pristine copper (111) substrate, C atom (bonded to 3 H and C; one of 4 alike) of intact adsorbed (di-sec-butylamino)silane, adsorption density 1.14 nm⁻² by r2SCAN+rVV10 → bond distance R(C–H) 1.09 Å, carbon–carbon bond length 1.52 Å, height above the topmost non-hydrogen atom of the adsorbate-free surface 3.8 Å
NH2-terminated GaN(0001) with NH3 replacing NH2 on one in four of the top Ga atoms, C atom (in CHO2, which has no bond to the surface; bonded to H and 2 O) of reacted HCOOH (split into CHO2 (with no bond to the surface) and H (on N)), adsorption density 0.95 nm⁻² by r2SCAN+rVV10 (remark: the slab has an unscreened polarization field; other products may be lower) → bond distance R(C–H) 1.11 Å, shortest C–O bond length 1.24 Å, longest C–O bond length 1.28 Å, height above the topmost non-hydrogen atom of the adsorbate-free surface 2.7 Å